First-principles data

With ωB97M-V/SMD//B3LYP-D4, we obtain for the SiH<sub>2</sub>(NH<sub>2</sub>)–SiH<sub>3</sub> molecule in water (pre-attack state, target bond denoted by the dash) a Si-Si Wiberg bond order (bond to the leaving group) of 0.95, an intrinsic atomic orbital charge on the central Si of 0.80 e, an intrinsic atomic orbital charge on the leaving Si of 0.33 e, a HOMO energy of -9.054 eV and a LUMO energy (may be a diffuse state) of 1.137 eV. With ωB97M-V/SMD//B3LYP-D4, we obtain for the intermediate of Si-Si bond oxidation by HO<sub>2</sub>⁻ in water, computed on the SiH(SiH<sub>3</sub>)<sub>2</sub>-SiH<sub>3</sub> cluster model of silicon (no further explicit waters, etchant at 1 mol/L, multistep oxidation; at this point: adduct) a Si-Si Wiberg bond order (bond to the leaving group) of 0.92, an intrinsic atomic orbital charge on the central Si of 0.39 e, an intrinsic atomic orbital charge on the leaving Si of 0.33 e and a Si-O Wiberg bond order (new bond) of 0.40. Calculations on the second transition state in the aqueous oxidation of the Si-Si bond of Si(SiH3)2F-SiH3 (a cluster model of silicon) by H2O2 with F⁻ (3 further explicit waters, etchant at 1 mol/L, its parts already together, multistep oxidation; at this point: Si-O forms, Si-Si breaks, O-O breaks and 2 H transfers) with ωB97M-V/SMD//B3LYP-D4 yield a Si-Si Wiberg bond order (bond to the leaving group) of 0.68, an intrinsic atomic orbital charge on the central Si of 0.77 e and an intrinsic atomic orbital charge on the leaving Si of 0.29 e. With ωB97M-V/SMD//B3LYP-D4, we obtain for the second transition state in the aqueous cleavage of the Si-Si bond of SiHF-Si on an edge of a ten-atom cage cut from silicon and capped with H, as on a (100) face (a cluster model of silicon) by water (helped by H3PO4) (3 further explicit waters, etchant at 1 mol/L, associative path; at this point: Si-Si breaks) a Si-Si Wiberg bond order (bond to the leaving group) of 0.10, an intrinsic atomic orbital charge on the central Si of 1.26 e and an intrinsic atomic orbital charge on the leaving Si of -0.44 e. With ωB97M-V/SMD//B3LYP-D4, we obtain for TS-1 of Si-Si bond breaking by the OH⁻ anion in the silicon model cluster Si(OH)<sub>3</sub>-SiH(SiH<sub>3</sub>)<sub>2</sub> in aqueous solution (3 further explicit waters, etchant at 1 mol/L, associative path; at this point: Si-O forms and H transfer) a Si-Si Wiberg bond order (bond to the leaving group) of 0.86, an intrinsic atomic orbital charge on the central Si of 1.55 e, an intrinsic atomic orbital charge on the leaving Si of -0.09 e and a Si-O Wiberg bond order (forming bond) of 0.22. With ωB97M-V/SMD//B3LYP-D4, we obtain for the first intermediate in the aqueous cleavage of the Si-Si bond of SiH(OH)-SiH2 in the ring SiH(OH)(SiH2)5 (a cluster model of amorphous silicon) by HF2⁻ (3 further explicit waters, etchant at 1 mol/L, associative path; at this point: adduct) a Si-Si Wiberg bond order (bond to the leaving group) of 0.95, an intrinsic atomic orbital charge on the central Si of 0.75 e, an intrinsic atomic orbital charge on the leaving Si of 0.16 e and a Si-F Wiberg bond order (new bond) of 0.31. With ωB97M-V/SMD//B3LYP-D4, we obtain for the intermediate in the aqueous oxidation of the Si-Si bond of Si(SiH3)2F-SiH3 (a cluster model of silicon) by peracetic acid with HF (3 further explicit waters, etchant at 1 mol/L, its parts already together, multistep oxidation; at this point: adduct) a Si-Si Wiberg bond order (bond to the leaving group) of 0.94, an intrinsic atomic orbital charge on the central Si of 0.57 e, an intrinsic atomic orbital charge on the leaving Si of 0.36 e and a Si-O Wiberg bond order (new bond) of 0.34. With ωB97M-V/SMD//B3LYP-D4, we obtain for the transition state in the aqueous oxidation of the Si-Si bond of Si(SiH3)2F-SiH3 (a cluster model of silicon) by H2O2 with HCl (3 further explicit waters, etchant at 1 mol/L, its parts already together, one-step oxidation; at this point: 2 Si-O bonds form, Si-Si breaks, O-O breaks and 2 H transfers) a Si-Si Wiberg bond order (bond to the leaving group) of 0.77, an intrinsic atomic orbital charge on the central Si of 0.67 e, an intrinsic atomic orbital charge on the leaving Si of 0.40 e and a Si-O Wiberg bond order (forming bond) of 0.48. With ωB97M-V/SMD//B3LYP-D4, we obtain for the transition state in the aqueous cleavage of the Si-Si bond of Si(SiH3)F2-SiH3 (a cluster model of silicon) by water (no further explicit waters, etchant at 1 mol/L, direct path with no adduct; at this point: Si-O forms, Si-Si breaks and H transfer) a Si-Si Wiberg bond order (bond to the leaving group) of 0.26, an intrinsic atomic orbital charge on the central Si of 1.52 e, an intrinsic atomic orbital charge on the leaving Si of -0.13 e and a Si-O Wiberg bond order (forming bond) of 0.54. Calculations on the second saddle point on the aqueous HO<sub>2</sub>⁻ oxidation pathway of the Si-Si bond of Si(SiH<sub>3</sub>)F<sub>2</sub>-SiH<sub>3</sub>, a silicon cluster model (2 further explicit waters, etchant at 1 mol/L, multistep oxidation; at this point: Si-O forms, Si-Si breaks, O-O breaks and H transfer) with ωB97M-V/SMD//B3LYP-D4 yield a Si-Si Wiberg bond order (bond to the leaving group) of 0.68, an intrinsic atomic orbital charge on the central Si of 1.30 e and an intrinsic atomic orbital charge on the leaving Si of 0.27 e. With ωB97M-V/SMD//B3LYP-D4, we obtain for the intermediate in the aqueous cleavage of the Si-Si bond of SiH(SiH3)2-SiH3 (a cluster model of silicon) by water (6 further explicit waters, in pure water, associative path; at this point: adduct) a Si-Si Wiberg bond order (bond to the leaving group) of 0.96, an intrinsic atomic orbital charge on the central Si of 0.36 e, an intrinsic atomic orbital charge on the leaving Si of 0.34 e and a Si-O Wiberg bond order (new bond) of 0.36. With ωB97M-V/SMD//B3LYP-D4, we obtain for the first transition state in the aqueous cleavage of the Si-Si bond of Si(OH)3-SiH2CH3 (a cluster model of carbon-doped silicon) by HF (3 further explicit waters, etchant at 1 mol/L, associative path; at this point: Si-F forms) a Si-Si Wiberg bond order (bond to the leaving group) of 0.89, an intrinsic atomic orbital charge on the central Si of 1.52 e, an intrinsic atomic orbital charge on the leaving Si of 0.55 e and a Si-F Wiberg bond order (forming bond) of 0.24. With ωB97M-V/SMD//B3LYP-D4, we obtain for the first TS of aqueous H<sub>2</sub>O<sub>2</sub>-mediated Si-Si bond oxidation in the silicon model cluster Si(SiH<sub>3</sub>)(OH)<sub>2</sub>-SiH<sub>3</sub> (4 further explicit waters, etchant at 1 mol/L, multistep oxidation; at this point: Si-O forms and H transfer) a Si-Si Wiberg bond order (bond to the leaving group) of 0.89, an intrinsic atomic orbital charge on the central Si of 1.08 e, an intrinsic atomic orbital charge on the leaving Si of 0.30 e and a Si-O Wiberg bond order (forming bond) of 0.37.